DFT results

With DFT-PBE, we obtain for Cs$_{2}$MnNiI$_{6}$ in P-3m1 (-2.4% uniaxial strain along [1-100]) a largest single-site spin moment (m$_{max}$) of 4.300 μB, a strain energy per atom of 1.189 meV per atom and a uniaxial stress (tension positive) of -0.383 GPa.